First-principles data

Q: What does PBEsol ΔSCF on HSE06 geometries give for a Si atom (bonded to 3 O at 1.57 to 1.85 Å and 1 N at 1.79 Å; 2.2 Å from the defect's centre; 0.7 Å into the amorphous SiO2 from the interface) at an O vacancy (charge +2; 1.4 Å into the amorphous SiO2 from the interface) in a stack of SiO2-covered GaN(1-100) (remark: atoms' shifts narrowly missed their lab check; one small model of the interface; the frozen core made Si's shifts 12% too large in test molecules)?
A: The final-state relaxation component of the silicon 2p photoemission shift from the average line inside the amorphous SiO2 before the defect is introduced is -0.85 eV.

Q: What does PBEsol ΔSCF on HSE06 geometries give for a Si atom (bonded to 3 O at 1.61 to 1.72 Å and 1 C at 1.79 Å; 3.0 Å from the defect's centre; 0.4 Å into the amorphous SiO2 from the interface) at Si on C's site (charge +2; 2.6 Å into the 4H-SiC from the interface) in a stack of SiO2/4H-SiC(11-20) stack (remark: atoms' shifts narrowly missed their lab check; one small model of the interface; includes a wider rearrangement of the stack; atoms move off their sites; the frozen core made Si's shifts 12% too large in test molecules)?
A: The core-hole screening contribution to the Si 2p shift with respect to the same atom in the absence of the defect is 0.45 eV.